Computed values

bare Ru(0001), bis(cyclopentadienyl)dimethylhafnium adsorbed on a full inhibitor layer of trimethoxy(propyl)silane (bound by Si(nPr)(OMe)3 → SiC6H15O3* + ½ H2; 1.9 per nm²), less one molecule per cell,, 1.57 nm² cell | r²SCAN+rVV10 | shortest adsorbate–surface C–Ru distance (C of the adsorbate, Ru of the surface): 2.19 angstrom | height of the precursor's Hf relative to the undisturbed layer's topmost non-H atom: -1.0 angstrom | Bader charge of the adsorbate: -0.42 e